Calculated properties

tetragonal Au2IBr in #109 by SevenNet-0+D3(BJ) (machine-learned potential) => E_f -0.19 eV per atom
B3 aluminium arsenide by r2SCAN => E_f -0.63 eV per atom; vs experimental value: formation enthalpy -27.8 kcal/mol (298 K)
rhombohedral BiSe3 in #160 by PBE+D3(BJ) => E_f 0.06 eV per atom
Co4InP in P-6m2 by PBE => E_f 0.15 eV per atom
orthorhombic TaNbSb2 in #44 by SevenNet-0+D3(BJ) (machine-learned potential) (remark: doubtful: it relaxed to a cell whose proportions differ from the given one's by over 8%) => E_f -0.05 eV per atom
rhombohedral Li2TaNbO6 in #146 by PW91 (remark: doubtful: it includes the strain energy of another functional's geometry) => E_f -2.85 eV per atom
rhombohedral CdSnSb2 in #160 by PBEsol => E_f 0.04 eV per atom
hexagonal boron nitride by rVV10 => E_f -1.33 eV per atom; vs experimental value: formation enthalpy -254.4 kJ/mol (hexagonal, 298 K)
hexagonal Cs2SnPCl in #187 by LDA (remark: doubtful: it includes the strain energy of another functional's geometry) => E_f -0.81 eV per atom
tetragonal Sc3In2N5 in #139 by RPBE => E_f -0.83 eV per atom
hexagonal ScGaO3 in #185 by SevenNet-l3i5 (machine-learned potential) => E_f -2.70 eV per atom
HfTiCN in P4/mmm by PET-OMAD-S (machine-learned potential) => E_f -1.49 eV per atom
tetragonal PbCaRu2O6 in #121 by r2SCAN (remark: doubtful: it includes the strain energy of another functional's geometry) => E_f -1.62 eV per atom
monoclinic InGa3N2AsP in #8 by PBE => E_f -0.14 eV per atom
tetragonal Tl5GaBi6 in #139 by PET-OMAD-S (machine-learned potential) => E_f 0.05 eV per atom
monoclinic Pb5CdS6 in #12 by PBEsol => E_f -0.54 eV per atom
trigonal Sr2GeVO6 in #164 by BLYP (remark: doubtful: it includes the strain energy of another functional's geometry) => E_f -2.34 eV per atom
cubic Li2RhGa in #216 by PBEsol => E_f -0.46 eV per atom
orthorhombic WTiMo2Te8 in #25 by r2SCAN (remark: doubtful: it includes the strain energy of another functional's geometry) => E_f -0.31 eV per atom
trigonal Sb2AlP2As in #156 by PBE => E_f -0.04 eV per atom
tetragonal Pb2SbBr in #123 by PET-MAD-S 1.6 (machine-learned potential) => E_f -0.33 eV per atom
orthorhombic OsTeSe in #31 by PBE => E_f 0.01 eV per atom
orthorhombic TaNb3O8 in #65 by r2SCAN => E_f -2.78 eV per atom
monoclinic HgPBr in #8 by PBE+D3(BJ) => E_f -0.07 eV per atom